Calculated properties

- CaB2SnO6 (#148), at p = 6 GPa: PBEsol mean electron effective mass 0.71 electron masses
- SnSi2Ge3 (C222): PBEsol lattice constant a 5.729 Å, lattice constant b 17.17 Å, lattice constant c 5.742 Å, density 4.617 g/cm³, mean distance to the nearest neighbour 2.451 Å
- InGaAlN3 (#107): PBE lattice constant a 2.963 Å, lattice constant c 15.34 Å, density 6.250 g/cm³, mean distance to the nearest neighbour 2.016 Å
- Sn2GePb7 (Imm2): r2SCAN formation energy 0.17 eV per atom